We ran PBEsol on HSE06 geometries on the point defect Al_Ti in tetragonal SrTiO3 (I4/mcm) (charge +1, spin 1, about C1 symmetry, nucleus: Sr with 12 O at 2.66 to 2.86 Å, 2.84 Å from the atom with the most spin) (remark: some of the distortion may be the host's own; the isotropic part lacks core polarization) and found that its strontium-87 Fermi-contact hyperfine coupling is 2.03 MHz and its dipolar hyperfine coupling constant T of ⁸⁷Sr (A∥ = a_iso + 2T) is -0.08 MHz.